Computed values

## amorphous InGaZnO4 of low density (4.75 g/cm³), O atom (bonded to 2 In and 1 Ga; 2.65 Å from the defect) at an O vacancy (charge +2; the missing O was bonded to 1 In, 1 Ga and 1 Zn; nearest metals In at 2.3 Å, Zn at 2.4 Å, Ga at 2.7 Å, Zn at 2.9 Å and Zn at 3.5 Å)
r²SCAN results
remark: not checked against measurements; a learned potential made the glass; includes a lasting rearrangement of the glass; without the cell's charged background, about 0.2 eV higher per unit of positive charge; with the core hole its sign may differ
initial-state O 1s binding-energy shift (relative to its element's mean in the defect-free film): 0.47 eV
initial-state O 1s binding-energy shift (relative to the same atom without the defect): 0.46 eV